Compound  Symmetry  Case  Functional  Remark  Result
free-standing (111) slab of polar orthorhombic (Pca21) Hf0.5Zr0.5O2 with 6 cation layers  -  polar axis along c, alternating Hf/Zr layers, 2 OH⁻ added to the positive face and 2 H⁺ to the negative face per 1×2 cell (91 Å²)  r2SCAN on r2SCAN+rVV10 geometries  not checked against measurements  surface energy (mean of both faces, relative to the crystal and free H2O at 0 K) 1.0 J/m2; energy relative to the bulk monoclinic (P21/c) phase and free H2O at 0 K 293.4 meV per cation; energy of the crystal that it was cut from relative to the bulk monoclinic (P21/c) phase 54.6 meV per cation; energy change from the bare film (per pair of charges put on the faces, taking up H2O, negative if favorable) -2.445 eV
slab model of the monoclinic ZrO2 (111) surface (P21/c, free-standing, 5 cation layers)  -  HF coverage of 1 per 49 Å² on each side  LDA on r2SCAN+rVV10 geometries  not checked against measurements  surface energy (mean of both faces, relative to the crystal and free HF at 0 K) 0.7 J/m2; energy relative to the bulk monoclinic (P21/c) phase and free HF at 0 K 227.7 meV per cation; energy change from the bare film (per HF taken up, negative if favorable) -2.408 eV
a free-standing (010) film of 5 cation layers cut from non-polar orthorhombic (Pbcn) HfO2  -  indexed on a 4.9 × 5.7 × 5.2 Å cell, bare  r2SCAN on r2SCAN+rVV10 geometries  not checked against measurements  surface energy (mean of both faces) 1.5 J/m2; energy relative to the bulk monoclinic (P21/c) phase 580.8 meV per cation; energy of the crystal that it was cut from relative to the bulk monoclinic (P21/c) phase 92.7 meV per cation; magnitude of the difference between its faces' vacuum levels 0.01 eV
CuAl  C2/m  (100) surface, outer planes as cut: AlCu/Cu/Al/Al at depths of 0.0/1.1/1.2/1.5 Å, axes: 12.1 × 4.1 × 6.9 Å  optB88-vdW//rev-vdW-DF2  not checked against measurements  surface energy 1.8 J/m2